monoclinic ZrO2 (P21/c, #14), Tc on the Zr site, charge +1, spin 1, about C1 symmetry, nucleus: O with 1 Tc at 1.97 Å and 2 Zr at 2.13 to 2.17 Å, 1.97 Å from the atom with the most spin by DD-PBE0 on HSE06 geometries → ¹⁷O hyperfine coupling (A_xx + A_yy + A_zz)/3 -1.81 MHz, A_dip(¹⁷O) (A∥ = A_iso + 2A_dip) -6.38 MHz, eQV_zz/h at the ¹⁷O nucleus -4.97 MHz, ∫(ρ↑ − ρ↓) dV over the atom's Voronoi cell 0.113 electrons
monoclinic HfO2, interstitial Li paired with La on the Hf site, charge +2, spin 1, about C1 symmetry, nucleus: O with 2 Hf at 2.05 to 2.10 Å, 1 O at 2.10 Å and 1 La at 2.35 Å, 3.31 Å from the atom with the most spin by HSE06 → ¹⁷O hyperfine coupling (A_xx + A_yy + A_zz)/3 -28.6 MHz, A_dip(¹⁷O) (A∥ = A_iso + 2A_dip) -39.7 MHz, eQV_zz/h at the ¹⁷O nucleus -7.93 MHz, nuclear quadrupole coupling asymmetry η 0.32, ∫(ρ↑ − ρ↓) dV over the atom's Voronoi cell 0.475 electrons, s-projected spin magnetization within the atom's PAW sphere 0.010 electrons
alpha-Al2O3, interstitial Cu paired with N on the O site, charge +1, spin 1/2, about C1 symmetry, nucleus: O with 4 Al at 1.89 to 2.06 Å and 1 Cu at 2.03 Å, 2.03 Å from the atom with the most spin by r2SCAN on HSE06 geometries (remark: in a test radical the isotropic part was over 25% off the all-electron value) → ¹⁷O hyperfine coupling (A_xx + A_yy + A_zz)/3 -22.4 MHz, A_dip(¹⁷O) (A∥ = A_iso + 2A_dip) -8.26 MHz
B1 MgO, Li on the Mg site paired with B on the Mg site, charge +1, spin 1/2, about Cs symmetry, nucleus: O with 5 Mg at 2.13 to 2.20 Å, with the most spin by DD-PBE0 on HSE06 geometries (remark: HSE06, which gave the structure, may spread the hole too far) → ¹⁷O hyperfine coupling (A_xx + A_yy + A_zz)/3 -48.8 MHz, A_dip(¹⁷O) (A∥ = A_iso + 2A_dip) -124 MHz, eQV_zz/h at the ¹⁷O nucleus -15.9 MHz, ∫(ρ↑ − ρ↓) dV over the atom's Voronoi cell 0.832 electrons
hafnium zirconium oxide (HfZrO4) (Pc, #7), O monovacancy paired with Y on the Zr site, polar orthorhombic phase, Hf and Zr in alternate (001) planes, charge +2, spin 1/2, on the O site with 1 Hf and 2 Zr at a mean 2.11 Å, about C1 symmetry, nucleus: O with 2 Hf at 2.11 to 2.14 Å, 1 O at 2.30 Å and 1 Y at 2.35 Å, with the most spin by PBEsol on HSE06 geometries → ¹⁷O hyperfine coupling (A_xx + A_yy + A_zz)/3 -32.9 MHz, A_dip(¹⁷O) (A∥ = A_iso + 2A_dip) -68.6 MHz, eQV_zz/h at the ¹⁷O nucleus -6.66 MHz, ∫(ρ↑ − ρ↓) dV over the atom's Voronoi cell 0.448 electrons
α-quartz SiO2 (P3221, #154), S on the O site paired with Ga on the Si site, charge 0, spin 1/2, about C1 symmetry, nucleus: O with 2 Si at 1.62 Å, 3.35 Å from the atom with the most spin by HSE06 → ¹⁷O hyperfine coupling (A_xx + A_yy + A_zz)/3 -4.86 MHz, A_dip(¹⁷O) (A∥ = A_iso + 2A_dip) -1.51 MHz, eQV_zz/h at the ¹⁷O nucleus -5.33 MHz, nuclear quadrupole coupling asymmetry η 0.32, ∫(ρ↑ − ρ↓) dV over the atom's Voronoi cell 0.012 electrons, s-projected spin magnetization within the atom's PAW sphere 0.001 electrons
wurtzite AlN (P63mc, #186), O on the N site paired with C on the N site, charge -1, spin 1/2, about Cs symmetry, nucleus: O with 4 Al at 1.84 to 2.03 Å, part of the defect, 2.02 Å from the atom with the most spin by HSE06 (remark: this charge is never the stable one) → ¹⁷O hyperfine coupling (A_xx + A_yy + A_zz)/3 -221 MHz, A_dip(¹⁷O) (A∥ = A_iso + 2A_dip) -10.2 MHz, eQV_zz/h at the ¹⁷O nucleus -0.39 MHz, nuclear quadrupole coupling asymmetry η 0.42, ∫(ρ↑ − ρ↓) dV over the atom's Voronoi cell 0.104 electrons, s-projected spin magnetization within the atom's PAW sphere 0.023 electrons
rutile SnO2, Mn on the Sn site, charge -1, spin 2, about C2h symmetry, nucleus: O with 2 Sn at 2.00 to 2.01 Å and 1 Mn at 2.12 Å, 2.12 Å from the atom with the most spin, mean of 2 alike by r2SCAN on HSE06 geometries (remark: in a test radical the isotropic part was over 25% off the all-electron value) → ¹⁷O hyperfine coupling (A_xx + A_yy + A_zz)/3 -14.7 MHz, A_dip(¹⁷O) (A∥ = A_iso + 2A_dip) -1.54 MHz
B4 ZnO, Ga on the Zn site paired with Cu on the Zn site, charge +1, spin 1/2, about C1 symmetry, nucleus: O with 1 Cu at 1.92 Å and 3 Zn at 1.95 to 2.00 Å, 1.92 Å from the atom with the most spin by r2SCAN on HSE06 geometries (remark: in a test radical the isotropic part was over 25% off the all-electron value) → ¹⁷O hyperfine coupling (A_xx + A_yy + A_zz)/3 -17.8 MHz, A_dip(¹⁷O) (A∥ = A_iso + 2A_dip) -12.8 MHz
hafnon (HfSiO4), Si on the Hf site paired with Si on the Hf site, charge +2, spin 1, about C1 symmetry, nucleus: O with 1 Si at 1.63 Å and 2 Hf at 2.12 to 2.33 Å, 4.45 Å from the atom with the most spin by PBEsol on HSE06 geometries → ¹⁷O hyperfine coupling (A_xx + A_yy + A_zz)/3 -3.71 MHz, A_dip(¹⁷O) (A∥ = A_iso + 2A_dip) -6.41 MHz, eQV_zz/h at the ¹⁷O nucleus -2.24 MHz, ∫(ρ↑ − ρ↓) dV over the atom's Voronoi cell 0.080 electrons
3C-SiC (F-43m), C on Si's site next to O on C's site, 3C polytype, charge +1, spin 1/2, about C3v symmetry, nucleus: O with 3 Si at 1.84 Å, part of the defect, 2.77 Å from the atom with the most spin by PBEsol on HSE06 geometries → ¹⁷O hyperfine coupling (A_xx + A_yy + A_zz)/3 -50.4 MHz, A_dip(¹⁷O) (A∥ = A_iso + 2A_dip) -0.34 MHz, eQV_zz/h at the ¹⁷O nucleus 6.32 MHz, ∫(ρ↑ − ρ↓) dV over the atom's Voronoi cell 0.013 electrons
cubic Y2O3 (Ia-3), Zr on Y's site next to a vacancy of Y, charge -1, spin 1/2, on the Y site with 6 O at a mean 2.28 Å and the Y site with 6 O at a mean 2.28 Å, about C1 symmetry, nucleus: O with 4 Y at 2.26 to 2.32 Å, 2.79 Å from the atom with the most spin by PBEsol on HSE06 geometries (remark: this charge is never the stable one) → ¹⁷O hyperfine coupling (A_xx + A_yy + A_zz)/3 -4.85 MHz, A_dip(¹⁷O) (A∥ = A_iso + 2A_dip) -11.8 MHz, eQV_zz/h at the ¹⁷O nucleus -1.61 MHz, ∫(ρ↑ − ρ↓) dV over the atom's Voronoi cell 0.077 electrons
beta-Ga2O3 (C2/m), Al on Ga's site next to Fe on Ga's site, charge +1, spin 2, on the Ga site with 6 O at a mean 2.00 Å and the Ga site with 6 O at a mean 2.00 Å, about C1 symmetry, nucleus: O with 1 Fe at 1.86 Å, 1 Ga at 1.90 Å and 1 Al at 1.99 Å, 1.86 Å from the atom with the most spin by HSE06 (remark: the ground state is unsure) → ¹⁷O hyperfine coupling (A_xx + A_yy + A_zz)/3 -7.69 MHz, A_dip(¹⁷O) (A∥ = A_iso + 2A_dip) 3.43 MHz, ∫(ρ↑ − ρ↓) dV over the atom's Voronoi cell 0.045 electrons, s-projected spin magnetization within the atom's PAW sphere 0.003 electrons, spin-up minus spin-down p occupation in the atom's PAW sphere 0.029 electrons
rutile GeO2 (P42/mnm, #136), N on the O site paired with N on the O site, charge 0, spin 1, about C2h symmetry, nucleus: O with 3 Ge at 1.88 to 1.90 Å, 2.47 Å from the atom with the most spin, mean of 2 alike by DD-PBE0 on HSE06 geometries → ¹⁷O hyperfine coupling (A_xx + A_yy + A_zz)/3 2.77 MHz, A_dip(¹⁷O) (A∥ = A_iso + 2A_dip) -0.65 MHz, eQV_zz/h at the ¹⁷O nucleus 7.60 MHz, ∫(ρ↑ − ρ↓) dV over the atom's Voronoi cell 0.001 electrons